Computed values

compound & space group & case & theory & remark & result \\
\hline
a-Ga2O3 & - & Ga atom (bonded to 5 O; 2.49 Å from the defect) at interstitial H (charge +1; as a hydroxyl; nearest metals Ga at 2.4 Å, Ga at 2.5 Å, Ga at 2.6 Å, Ga at 2.7 Å and Ga at 3.2 Å) & HSE06 on r²SCAN geometries & such values missed their lab check; a learned potential made the glass; the sign means little, as η is near 1 & ⁷¹Ga NMR quadrupolar coupling parameter C_Q -16.8 MHz \\
beta-silicon nitride & - & arsenic on the silicon site, charge -2, spin 1/2, about C1 symmetry, nucleus: As with 2 N at 1.88 to 1.91 Å, part of the defect and with the most spin & DD-PBE0 on HSE06 geometries & this charge is never the stable one; the sign means little, as η is near 1 & CQ(⁷⁵As) 176 MHz \\
P-substituted 2H-WSe2 (P63/mmc, 1.56% of Se replaced, N_P = 5.0×10²⁰ cm⁻³) & - & bulk layered host at its undoped r2SCAN+rVV10 lattice constants, regularly spaced neutral dopants, without spin-orbit effects & LAK on r²SCAN+rVV10 geometries & the same calculation in HSE06 missed its lab check; the sampled k-points may miss some valleys & optical effective mass of holes m*_opt 0.900 m_0; Drude plasma frequency 0.879 eV \\
Cu substituting for Ru at the metastable form of the coincidence interface of RuAl(110) with O-terminated α-quartz SiO2(0001) & - & Γ = 1/1.26 atoms/nm², 10:6 interface supercell, twisted by 0°, SiO2 lattice strained 1.1% and -1% & RPBE & the same calculation in r2SCAN missed its lab check; an idealized interface, with no sites tried inside the SiO2; the partner has distorted; the clean interface may be only metastable; the fracture surfaces are metastable; the host has moments that may be an artifact; the interface was relaxed in a higher electronic state; the conductor would break within itself first; the bare oxygen-rich face may have a lower form & free-surface minus interface segregation energy per solute atom (Rice-Wang, negative = embrittling), with the solute on the RuAl fracture surface 0.39 eV \\
Ag at the Σ9 (114)[1-10] symmetric tilt grain boundary in fcc Cu & - & one solute atom per 1.08 nm² & GGA-PBEsol & only its sign in r2SCAN was checked against measurements & ΔW_sep per solute atom (Rice-Wang), solute at the most stable site of either fracture surface, negative for embrittlement -0.23 eV \\
amorphous In-Ga-Zn oxide (In:Ga:Zn = 2:1:1) & - & Ga atom (bonded to 4 O; 3.88 Å from the defect) at interstitial H (charge +1; as a hydroxyl; nearest metals Zn at 2.3 Å, Zn at 2.3 Å, In at 2.6 Å, Ga at 2.8 Å and In at 3.0 Å) & HSE06 on r²SCAN geometries & such values missed their lab check; a learned potential made the glass & ⁷¹Ga NMR quadrupolar coupling parameter C_Q 23.9 MHz \\
Pd5Al3 & Pbam, #55 & r2SCAN-optimized geometry with lattice parameters c < a < b & LAK + Boltzmann transport with a constant mean free path & the same calculation in r2SCAN missed its lab check & apparent carrier conc. n_Hall at 295 K (from magnitude of avg. RH) 1.58 ×10²² cm⁻³; carrier Hall mobility normalised to a mean free path of 1 nm at 295 K 2.27 cm2/V·s \\
amorphous HfO2 with 6.7 F per nm² & - & reaction MoF6 → MoF5* + F* (with one of the surface's O pulled off it and onto the Mo in the product's settled form), 1.19 nm² cell, gas at 10 Pa & transition-state theory on r²SCAN+rVV10 & this method missed its lab check on sticking probabilities; includes a rearrangement of the surface; one patch of a glass that a learned potential made; the product can fall back, so it assumes a further step that takes 1 s; the slab has a lower form & log10 of the site-normalized net reaction rate in s⁻¹ at 150 °C, with competing channels neglected 4.2; log10 of the site-normalized net reaction rate in s⁻¹ at 250 °C, with competing channels neglected 4.2; log10 of the site-normalized net reaction rate in s⁻¹ at 350 °C, with competing channels neglected 4.2; log10 of the site-normalized net reaction rate in s⁻¹ at 450 °C, with competing channels neglected 3.4 \\
the gas-phase protolysis HfCl4 + HI → HfCl3I + HCl & - & - & PBE0-D3(BJ)//ωB97X-D3(BJ) & the same calculation in ωB97M-V missed its lab check on activation energies & singlet TS enthalpy relative to isolated reactants (T = 298 K) 21.5 kJ/mol \\
bilayer of MoSSe (S-Mo-Se from the bottom) on MoSSe (Se-Mo-S from the bottom) sliding from AbA BaB to AbA CbC stacking & - & atomic planes listed from the bottom, A/B/C for anions and a/b/c for cations & r²SCAN+rVV10 & not checked against measurements & lattice const. (fixed to the 1L value) 3.236 Å; magnitude of the electrostatic potential step across a lone MoSSe layer on this lattice 0.741 V; interlayer Eb (AbA BaB) 21.48 meV Å⁻²; barrier to in-plane interlayer translation out of AbA BaB stacking 18.37 meV per unit cell; interlayer sliding barrier per unit area starting from the AbA BaB configuration 2.026 meV Å⁻²; activation barrier Ea along the sliding path from AbA CbC stacking 9.08 meV per unit cell \\
gaseous CoMe(CO)4 & - & - & PBE0-D3(BJ) & - & minimum Co-C distance from the central atom to a ligand 1.779 Å; maximum Co-C distance between the central atom and its ligands 2.048 Å; q_IAO of the central Co 0.68 e; net Bader charge on the Co center 0.62 e \\
adsorbed indium cluster of 4 atoms on graphene & - & most stable structure located, not reacted with the substrate & rev-vdW-DF2 & the same calculation in r2SCAN+rVV10 missed its lab check & binding energy per atom relative to isolated adatoms (positive = bound) 0.51 eV; energy required to detach a single atom from the cluster onto the bare surface as an isolated adatom 1.18 eV; binding energy per atom relative to free atoms (positive = bound) 1.41 eV; energy to split into supported clusters of 2 and 2 atoms 1.44 eV \\